Crystal & Symmetry & Method & Result \\
\hline
Bi₃Ca₁₀Sb₃ & P-62m & r2SCAN+rVV10 & net spin moment 0.12 μB/atom \\
Co₂FeGd₂ & Immm & DFT-r2SCAN & EFG tensor eigenvalue Vzz for Co 4.48 ×10²¹ V/m²; EFG asymmetry parameter η at the Co site 0.07; abs(CQ) for Co 45.5 MHz; max. NQR freq. (Co) 9.75 MHz \\
O₉Sr₃Tc₂Zn & P-3m1 & DFT-HSE06 & theoretical VBM–CBM gap 1.38 eV \\
ErCmS₃ & Cmcm & r2SCAN shifted to the HSE06 gap & a-axis refractive index at 589 nm 2.87; refractive index n along [010] at λ = 589 nm 2.78; refractive index n in the crystallographic c direction at λ = 589 nm 2.74 \\